Simulation summary

crystal  symmetry  method  shear modulus [GPa]  modulus of elasticity [GPa]
Ag16Hg7NiSn8Se8S24  Cm  r2SCAN+rVV10  13  35
LaPdIn2  Cmcm  DFT-LDA  28  77